Q: What does r2SCAN give for UNiCuSi2 (I-4m2)?
A: The elongation of the equilibrium crystal shape is 1, the particle flatness (Wulff model) is 1.17, the area fraction of the dominant facet family in the Wulff shape is 43 %, the weighted surface energy of the Wulff shape is 1.677 J m⁻², the formation energy of a 5 nm nanoparticle is -0.342 eV per atom and the sphericity of the Wulff shape is 0.94.

Q: What does r2SCAN give for cubic La12MgNi6 (Im-3, no. 204)?
A: The shear modulus G is 14 GPa and the Young's modulus (Y) is 37 GPa.